Simulation summary

Within r2SCAN, GaAl4BAs6 (Cm, #8) is found to have an Al–neighbour distance averaged over the 4 closest atoms of 2.440 angstrom. In3Al4SbAs6 (Cm, #8) was studied in r2SCAN, where its Al–neighbour distance averaged over the 4 closest atoms equals 2.497 angstrom. Within r2SCAN, BaMgAl2Ga (F222, #22) is found to have an Al–neighbour distance averaged over the 4 closest atoms of 2.763 angstrom. Within r2SCAN, ScAlB2N4 (Pm) is found to have an Al–neighbour distance averaged over the 4 closest atoms of 1.915 angstrom and a B–neighbour distance averaged over the 4 closest atoms of 1.640 angstrom.